First-principles data

Within r2SCAN ΔSCF on r2SCAN+rVV10 geometries, a surface Al atom (bonded to 3 N, and to Cl of the adsorbate; 1.7 Å below the adsorbate-free surface's top heavy atom; one of 2 alike) beside intact adsorbed AlCl3 on partially F-terminated AlN(0001) (three F to every four top Al atoms) (coverage 1.00 per nm²) (remark: its lab check passed, but had no case like this; the slab has an unscreened polarization field; partly dissociated, with a bond stretched by over 18%; the slab's own field lowers the top's lines by roughly 0.55 eV against the substrate's; at best metastable, as a reacted form is lower; a bond of the surface opens) is found to have a core-level Al 2p3/2 binding-energy shift (relative to the substrate's own line) of 0.17 eV and an initial-state part of the Al 2p3/2 shift (relative to the substrate's own line) of 0.07 eV. Within HSE06 ΔSCF on r2SCAN+rVV10 geometries, a surface Al atom (bonded to 4 O and F, and to O of the adsorbate; 1.8 Å below the adsorbate-free surface's top heavy atom) beside intact adsorbed H2O2 on amorphous Al₂O₃ bearing 7.2 fluorine atoms per square nanometer (coverage 0.90 per nm²) (remark: its lab check passed, but had no case like this; one small patch, and a learned potential made the glass; the surface is metastable, as it has a lower form; a bond of the surface opens) is found to have a core-level Al 2p3/2 binding-energy shift (relative to the substrate's own line) of 0.68 eV.